Computed values

Task: estimate the PET-MAD-S 1.6 (machine-learned potential) result for Pb4Se2STe in Cm, #8 ([001] axis strained uniaxially by +2%).
Answer: frequency of the lowest Γ-point optical mode (negative values denote imaginary frequencies) 16.47 cm-1

Task: estimate the DFT (PBEsol) result for SnTi2 in I4/mmm, #139 (applied [001]–[100] shear of +2.4%).
Answer: frequency of the lowest Γ-point optical mode (negative values denote imaginary frequencies) 192.4 cm-1